First-principles data

Within HSE06 (relaxed in HSE06), an O vacancy in amorphous In-Zn oxide (In:Zn = 5:1) (174-atom sample no. 4) (remark: a learned potential made the glass; not checked against measurements; the RPA puts such levels lower in energy) is found to have an E_C − ε(+2/0) with each charge state at its lowest-energy site of -0.56 eV.

Within rev-vdW-DF2, the elementary step MoONCl₂* → MoOCl₂* + N* over Mo/N-terminated β-Mo₂N(001) is found to have a d(Mo–N) at the transition state for the bond being cleaved of 2.76 Å, a rigid-slab imaginary frequency at the first-order saddle point, given as a positive number of 264 cm-1, a net adsorbate charge at the transition state from Bader analysis of -1.87 e and a zero-point energy correction to the forward activation energy of -0.04 eV.